First-principles data

Compound	Space group	Case	Theory	Remark	Spin population summed over all Al atoms [electrons]	Spin population summed over all H atoms [electrons]	Spin population summed over all N atoms [electrons]	Spin population summed over all Sc atoms [electrons]
wurtzite AlN	P63mc	Sc on Al's site next to interstitial H, charge 0, spin 1/2, about Cs symmetry	DD-PBE0 on HSE06 geometries	this charge is never the stable one	0.06	0.52	0.39	0.02